DFT results

When wurtzite LiBr (P63mc) is calculated with a calculation of effective masses (r²SCAN on HSE06's structure, without spin-orbit coupling), the holes' distance to the next band at their edge is 0.07 eV.
We ran a calculation of effective masses (r²SCAN on HSE06's structure, without spin-orbit coupling) on Sr7Mo4O19 (C2/m) and found that its holes' distance to the next band at their edge is 0.11 eV.